Computed values

| Compound | System | Theory | Remark | Distance from Ga to its nearest bonded As neighbour [angstrom] | Maximum bond distance r_max(Ga–As) [angstrom] | Bond length between surface Ga and adsorbate O [angstrom] |
|---|---|---|---|---|---|---|
| clean In0.5Ga0.5As(110) | surface Ga atom (bonded to 3 As, and to O of the adsorbate; 0.6 Å below the adsorbate-free surface's top heavy atom) beside intact adsorbed H2O2, surface coverage 0.69 nm⁻² | r2SCAN+rVV10 | the alloy is an ordered stand-in; at best metastable, as a reacted form is lower | 2.45 | 2.46 | 2.15 |